First-principles data

## diamond cubic Si [Fd-3m], Se on Si's site next to a vacancy of Si, charge 0, spin 1, about C3v symmetry, nucleus: Se with 3 Si at 2.43 Å, part of the defect, 3.71 Å from the atom with the most spin
PBEsol on HSE06 geometries results
remark: the ground state is unsure; the isotropic part lacks core polarization; in a test radical the isotropic part was over 25% off the all-electron value
A_iso(⁷⁷Se): -21.8 MHz
anisotropic ⁷⁷Se hyperfine coupling constant b (A∥ = a + 2b): -0.20 MHz

## ZnGaInO4 [P2/m], Se_O, Ga and Zn ordered in rows, charge +3, spin 1/2, on the O site with 1 Ga and 3 In at a mean 2.15 Å, about C1 symmetry, nucleus: Se with 1 O at 1.84 Å, 2 In at 2.50 to 2.89 Å and 1 Ga at 2.63 Å, part of the defect and with the most spin
r2SCAN on HSE06 geometries results
remark: this charge is never the stable one; the isotropic part lacks core polarization; in a test radical the isotropic part was over 25% off the all-electron value
A_iso(⁷⁷Se): 776 MHz
anisotropic ⁷⁷Se hyperfine coupling constant b (A∥ = a + 2b): 242 MHz